formula & system & functional & remark & result \\
\hline
interfacial Mo in the Rh(111)/Si3N4(0001) coincidence interface (beta polymorph of Si3N4) & solute at an Rh site, 0.9 Å from the interface plane, 1.56 nm² of interface per solute atom, matching 25:3 surface unit cells, rotated 30°, Si3N4 at 2% and 2% strain & r2SCAN & not checked against measurements; an idealized interface, with no sites tried inside the Si3N4 & solute binding energy relative to a substitutional site in bulk Rh, negative if bound -0.16 eV \\
Zn at the fcc Rh Σ5 (310)[001] symmetric tilt GB & substituted for Rh where the boundary is most open, one solute atom per 0.91 nm² of grain boundary & r2SCAN & this method missed its lab check & solute binding energy relative to a substitutional site in bulk Rh, negative if bound -0.11 eV \\
molybdenum at the coincidence-lattice interface of rhodium (111) with the aluminum-terminated (0001) face of α-phase Al2O3 & solute coverage 1 atom per 0.75 nm², 3:1 coincidence cell, 30° rotation, Al2O3 strained -2.2% and -2.2% & RPBE & not checked against measurements; an idealized interface, with no sites tried inside the Al2O3; the cell's two interfaces act on each other across the thin layer & minimum segregation energy over all sites, relative to a substitutional site in bulk Rh (negative if bound) -0.29 eV \\
interfacial P in the Rh(111)/N-TiN(111) coincidence interface (N-terminated TiN) & most open Rh site, solute density 1/1.00 nm⁻², coincidence cell 16:13, twist 13.9°, ε(TiN) = -0.4%, -0.4% & r2SCAN & not checked against measurements; an idealized interface, with no sites tried inside the TiN & solute binding energy relative to a substitutional site in bulk Rh, negative if bound -0.18 eV \\
S at the coincidence interface of Rh(111) with N-terminated WC-type TaN(0001) & one solute atom per 1.00 nm², matched at 16:13 surface cells, rotated by 13.9°, TaN strained by 1.5% and 1.5% & PBEsol & not checked against measurements; an idealized interface, with no sites tried inside the TaN & minimum segregation energy over all sites, relative to a substitutional site in bulk Rh (negative if bound) -1.25 eV \\
Al at the coincidence-lattice interface between Rh(111) and Si-terminated 3C-SiC(111) & solute coverage 1 atom per 0.75 nm², 4:3 coincidence cell, 30° rotation, SiC strained 0.7% and 0.7% & PBEsol & not checked against measurements; an idealized interface, with no sites tried inside the SiC & minimum segregation energy over all sites, relative to a substitutional site in bulk Rh (negative if bound) -0.08 eV \\
solute Si at the coherent Rh(111)/Ru(0001) heterointerface & occupying the Rh lattice site 1.1 Å from the boundary plane, 0.75 nm² of interface per impurity atom, 1:1 surface cell coincidence, in-plane misorientation 0°, Ru slab strained by -0.6% and -0.6% & r2SCAN & not checked against measurements; an idealized interface, with no sites tried inside the Ru & solute binding energy relative to a substitutional site in bulk Rh, negative if bound 0.37 eV \\